First-principles data

substrate-free film of 7 cation planes cut parallel to (110) from a halite-type ZnO crystal (Fm-3m), pristine surface | LDA on r2SCAN+rVV10 geometries (remark: not checked against measurements) | energy of the crystal that it was cut from relative to the bulk wurtzite (P63mc) phase: 216.6 meV per cation